Task: estimate the r²SCAN result for YNbRh2Sb2 in Pmn21 (remark: signs depend on the cell's orientation).
Answer: electrons' part of the Pockels coefficient (r23) 0.13 pm/V, electrons' part of the Pockels coefficient (r42) 0.13 pm/V, electrons' part of the Pockels coefficient (r33) 0.70 pm/V, electrons' part of the Pockels coefficient (r13) -0.39 pm/V and electrons' part of the Pockels coefficient (r51) -0.38 pm/V